Computed values

formula; case; method; remark; result
SiO2/Si(001) under 1.5% biaxial compressive strain; "Si atom (bonded to 3 Si at 2.34 to 2.37 Å; 2.2 Å from the defect's centre; 3.3 Å into the Si from the interface) at a Si vacancy (charge 0; 2.1 Å into the Si from the interface) in a stack"; PBEsol ΔSCF on HSE06 geometries; "atoms' shifts narrowly missed their lab check; one small model of the interface; the frozen core made Si's shifts 12% too large in test molecules"; "Si 2p chemical shift relative to the same atom in the absence of the defect -0.89 eV; initial-state component of the Si 2p CLS vs. the same atom in the defect-free cell -0.81 eV; contribution of final-state screening to the silicon 2p XPS shift compared with the same atom without the defect -0.08 eV"
nitrided 4H-SiC/SiO2 stack with (0001) and (000-1) interfaces; "Si atom (bonded to 1 H at 1.47 Å, 2 O at 1.63 to 1.64 Å and 1 N at 1.72 Å; bonded to the added H; 1.8 Å into the amorphous SiO2 from the interface at the Si face (0001) of 4H-SiC) at an O vacancy with added H (charge -1; 1.6 Å into the amorphous SiO2 from the interface at the Si face (0001) of 4H-SiC) in a stack"; r²SCAN ΔSCF on HSE06 geometries; "atoms' shifts narrowly missed their lab check; one small model of the interface; a lower structure may be missing; the frozen core made Si's shifts 12% too large in test molecules"; Si 2p chemical shift relative to the same atom in the absence of the defect -1.10 eV